ordered Hf0.5Zr0.5O2 (I-4m2), +0.75% (001) biaxial strain by DFT (r2SCAN) -> E(ε) − E(0) 1.341 meV/atom, ⟨σ∥⟩ (tension positive) 2.163 GPa
AlNb4W3 (Pmmm) by r2SCAN+SOC -> D(E) averaged from about 0.2 eV below to about 0.2 eV above EF 0.509 states/eV per atom